At the GGA-PBE level, Zn₁₀S₆Te₃Se in P1, triclinic (remark: doubtful: it includes the strain energy of another functional's geometry) shows a mixing energy relative to Zn₅S₃Se₂ and Zn₅S₃Te₂ in the C2 structure of 3.492 meV atom⁻¹.